SrTa3O6 in #160 / MS1 / density of electronic states g(E) within roughly 0.4 eV on either side of the Fermi level 0.400 states/eV per atom
Fe2Au4Pd3 in C2/m / TASK / density of electronic states g(E) within roughly 0.4 eV on either side of the Fermi level 0.541 states/eV per atom / DOS spin polarization near EF -50.59 % / largest atomic spin magnetic moment 3.614 Bohr magnetons
Ir3RhSi4 in #6, neutral iridium self-interstitial, supercell of 32 atoms / DFT-LDA (remark: doubtful: a label or description may not fit the structure that was computed) / density of electronic states g(E) within roughly 0.4 eV on either side of the Fermi level 0.347 states/eV per atom
TaTi2C3 in #164, substitutional nitrogen impurity at the carbon site (next to 3 Ta and 3 Ti), substituted fraction x = 1/12 / optPBE-vdW / density of electronic states g(E) within roughly 0.4 eV on either side of the Fermi level 0.276 states/eV per atom
ruthenium dioxide in #205 / r2SCAN+SOC / density of electronic states g(E) within roughly 0.4 eV on either side of the Fermi level 0.511 states/eV per atom
NbRhCo2 in #123, neutral niobium-on-rhodium antisite defect, supercell of 32 atoms / DFT-LDA / density of electronic states g(E) within roughly 0.4 eV on either side of the Fermi level 0.981 states/eV per atom
TiRh2Co in #12 / GAM / density of electronic states g(E) within roughly 0.4 eV on either side of the Fermi level 1.133 states/eV per atom / DOS spin polarization near EF -55.33 % / largest atomic spin magnetic moment 1.978 Bohr magnetons
Ti3Ta2NbRu6 in I4/mmm, neutral Ta-on-Ti antisite (site 1 of 2), 24-atom cell / r2SCAN-L / density of electronic states g(E) within roughly 0.4 eV on either side of the Fermi level 1.180 states/eV per atom
Hf2CrSi2 in #127 / WC / density of electronic states g(E) within roughly 0.4 eV on either side of the Fermi level 0.554 states/eV per atom
AgCu in R-3m, Cd substituting for Cu, 1 in 16 / DFT (r2SCAN) / density of electronic states g(E) within roughly 0.4 eV on either side of the Fermi level 0.287 states/eV per atom
Sc6SnSe5 in #12, neutral selenium vacancy (site 1 of 3), supercell of 36 atoms / hybrid DFT (HSE06) / density of electronic states g(E) within roughly 0.4 eV on either side of the Fermi level 0.425 states/eV per atom
L21 Ni2CuSb, neutral nickel vacancy, supercell of 32 atoms / HSE12s / density of electronic states g(E) within roughly 0.4 eV on either side of the Fermi level 0.332 states/eV per atom
Hf5Ti2C7 in #2, neutral titanium-on-hafnium antisite defect (site 1 of 3), supercell of 42 atoms / vdW-DF3-opt2 / density of electronic states g(E) within roughly 0.4 eV on either side of the Fermi level 0.159 states/eV per atom
CaRhSiN in P4/nmm, neutral N-on-Si antisite, 32-atom cell / hybrid DFT (HSE06) / density of electronic states g(E) within roughly 0.4 eV on either side of the Fermi level 0.116 states/eV per atom
CaPd12 in P6/mmm / DFT (PBEsol) / density of electronic states g(E) within roughly 0.4 eV on either side of the Fermi level 1.393 states/eV per atom
delafossite PtCoO2, substitutional magnesium impurity at the platinum site, substituted fraction x = 1/7 / DFT (PBEsol) / density of electronic states g(E) within roughly 0.4 eV on either side of the Fermi level 0.204 states/eV per atom